| compound | space group | method | remark | total magnetic moment per atom [Bohr magnetons per atom] |
|---|---|---|---|---|
| NbVO5 | P4/n | r2SCAN+U+rVV10 | - | 0.00 |
| Cs3CoBr5 | I4/mcm | r2SCAN+U | the magnetic order is undecided | 0.33 |
| TlBaVO$_4$ | Pnma, #62 | r²SCAN | - | 0.00 |
| Sr$_3$Cu$_4$Ge$_4$ | Immm, #71 | r²SCAN | - | 0.00 |
| alpha-NbO$_2$ | I4$_1$/a, #88 | r2SCANh | - | 0.00 |
| BaAu$_2$GeSe$_4$ | I222, #23 | HSE06 | - | 0.00 |
| Hf3SnO8 | P1 | HSE06 | - | 0.00 |
| Ni$_3$Se$_8$ | R$\bar{3}$, #148 | r²SCAN | the magnetic order is undecided | 0.09 |